At the GGA-PBE level, TaTi$_{3}$O$_{8}$ [Cmmm, #65] shows a ΔH$_{f}$ of -2.98 eV atom⁻¹.